First-principles data

Ta₄Mo₃ (R3m) by PET-OMAD-S (machine-learned potential) => lowest optical phonon frequency at Γ (imaginary shown as negative) 106.1 cm-1
ordered YP₀.₂As₀.₈ (Immm) by PET-MAD-S 1.6 (machine-learned potential) => lowest optical phonon frequency at Γ (imaginary shown as negative) 77.20 cm-1
Ba₃GeAlSn₂ (Imm2) by PET-MAD-S 1.6 (machine-learned potential) => lowest optical phonon frequency at Γ (imaginary shown as negative) 34.19 cm-1
CuHg₂GaTe₄ (I4̄) by MACE-MPA-0 (machine-learned potential) => lowest optical phonon frequency at Γ (imaginary shown as negative) 30.08 cm-1
Ga₄Al₄P₅As₃ (Pmm2) by SevenNet-0 (machine-learned potential) => lowest optical phonon frequency at Γ (imaginary shown as negative) 71.31 cm-1
In₂AlP₂As (Cm) by GGA-PBEsol => lowest optical phonon frequency at Γ (imaginary shown as negative) 59.49 cm-1
Ir₂CoAl₄ (P4/mmm) by MACE-MPA-0 (machine-learned potential) => lowest optical phonon frequency at Γ (imaginary shown as negative) 96.26 cm-1
TiAg₆Al₅ (Cmmm) by PET-OMat-S (machine-learned potential) => lowest optical phonon frequency at Γ (imaginary shown as negative) 47.98 cm-1
SnS₂ (P2₁/c) by rVV10 => lowest optical phonon frequency at Γ (imaginary shown as negative) 16.93 cm-1
InMoW2Se3 (P21/m) by SevenNet-0 (machine-learned potential) => lowest optical phonon frequency at Γ (imaginary shown as negative) 22.97 cm-1
ScNiCuAl (P-3m1) by GGA-PBEsol => lowest optical phonon frequency at Γ (imaginary shown as negative) 112.8 cm-1
La₄Ga₃ (R3̄) by GGA-PBEsol => lowest optical phonon frequency at Γ (imaginary shown as negative) -73.49 cm-1
Cu2Ga2Sn (P-3m1) by HSE06 hybrid DFT => lowest optical phonon frequency at Γ (imaginary shown as negative) 62.36 cm-1
CuLi8 (I4/mmm) by PET-OMat-S (machine-learned potential) => lowest optical phonon frequency at Γ (imaginary shown as negative) 125.3 cm-1
In₂W₃O₁₂ (Pbcn), under biaxial strain of -1.5% in the (001) plane by GGA-PBEsol => lowest optical phonon frequency at Γ (imaginary shown as negative) -26.42 cm-1
CdSb2 (Pa-3) by PET-MAD-S 1.6 (machine-learned potential) => lowest optical phonon frequency at Γ (imaginary shown as negative) 21.64 cm-1
Lu2Cu2SrPbTe6 (Amm2) by GGA-PBEsol => lowest optical phonon frequency at Γ (imaginary shown as negative) 28.02 cm-1
Y₂ScInN₄ (Pmmm) by PET-MAD-S 1.6 (machine-learned potential) => lowest optical phonon frequency at Γ (imaginary shown as negative) 83.36 cm-1
Lu₂Cu₂SrPbS₆ (Amm2) by MACE-MPA-0 (machine-learned potential) => lowest optical phonon frequency at Γ (imaginary shown as negative) 14.15 cm-1
CO2 (P42/mnm), at 1 GPa by DFT-LDA => lowest optical phonon frequency at Γ (imaginary shown as negative) 143.2 cm-1
Ge₆SSe₄Te (P3m1) by PET-OMat-S (machine-learned potential) => lowest optical phonon frequency at Γ (imaginary shown as negative) 30.55 cm-1
Y₂Sb (P4/nmm) by HSE06 hybrid DFT => lowest optical phonon frequency at Γ (imaginary shown as negative) 80.53 cm-1
TaWN2 (P-6m2), -2.4% biaxial strain in the (0001) plane by PET-OMat-S (machine-learned potential) => lowest optical phonon frequency at Γ (imaginary shown as negative) 119.1 cm-1
Sr2ZrO2Se2 (I4/mmm) by SevenNet-0 (machine-learned potential) => lowest optical phonon frequency at Γ (imaginary shown as negative) 56.59 cm-1
Ti₈V (I4/mmm) by MACE-MPA-0 (machine-learned potential) => lowest optical phonon frequency at Γ (imaginary shown as negative) -96.36 cm-1
In₄N₂AsSb (Pmm2) by HSE06 hybrid DFT => lowest optical phonon frequency at Γ (imaginary shown as negative) 48.64 cm-1
In₂GaAlSb₄ (Amm2) by MACE-MPA-0 (machine-learned potential) => lowest optical phonon frequency at Γ (imaginary shown as negative) 35.96 cm-1
cyclohexasulfur (S) by HSE06+D3 => lowest optical phonon frequency at Γ (imaginary shown as negative) 65.67 cm-1
Pb₂HfNbO₆ (P4/mmm) by MACE-MPA-0 (machine-learned potential) => lowest optical phonon frequency at Γ (imaginary shown as negative) -84.53 cm-1
zincblende GaSb (F4̄3m), biaxially strained by -2.4% in the (001) plane, cell otherwise fixed by PET-OMAD-S (machine-learned potential) => lowest optical phonon frequency at Γ (imaginary shown as negative) 227.8 cm-1
CS₂ (Pnma), external pressure of 1 GPa by HSE06+D3 => lowest optical phonon frequency at Γ (imaginary shown as negative) 28.47 cm-1
BaLaTi2N5 (P4/mmm) by SevenNet-l3i5 (machine-learned potential) => lowest optical phonon frequency at Γ (imaginary shown as negative) 95.41 cm-1